r2SCAN meta-GGA gives ordered In1.5Ga1.5Sn4 in Immm a volume of 26.1 Å³ per atom.
r2SCAN meta-GGA predicts that Sc6SbSe5 in C2/m has a volume of 21.2 Å³ per atom.
r2SCAN+U gives Cr2CeK3O8 in Cm a volume of 16.4 Å³ per atom.
r2SCAN+rVV10 gives Rb3Tl2PaSe6 in C2/m a volume of 31.7 Å³ per atom.